Calculated properties

- YAlO3 (#155), Hf on the Y site, 1 in 8: WC total spin magnetic moment of the cell 1 Bohr magnetons, largest local spin magnetic moment μ_spin 0.413 Bohr magnetons
- chalcopyrite AgInSe2, neutral vacant In site, 32-atom cell: DFT-r2SCAN avg. 1NN radial relaxation around the defect (+ outward, − inward) -0.157 angstrom, maximum host-atom displacement 0.235 angstrom